Computed values

compound, symmetry, system, method, isotropic ¹⁷O hyperfine coupling a [MHz], axial ¹⁷O hyperfine coupling b (A∥ = a + 2b) [MHz], net spin on the atom (in its Voronoi cell) [electrons], net s spin on the atom (in its PAW sphere) [electrons], net p spin on the atom (in its PAW sphere) [electrons]
monoclinic HfO2, P21/c, "Ti on Hf's site next to interstitial O, charge +1, spin 1/2, about C1 symmetry, nucleus: O with 2 Hf at 2.05 to 2.07 Å and 1 Ti at 2.08 Å, 3.19 Å from the atom with the most spin", hybrid DFT (HSE06), -3.83, -2.52, 0.014, 0.001, 0.012